First-principles data

rhombohedral Ca2IO6Rb in R-3, no. 148 | r²SCAN (remark: doubtful) | hole effective mass (harmonic mean over directions) 4.505 mₑ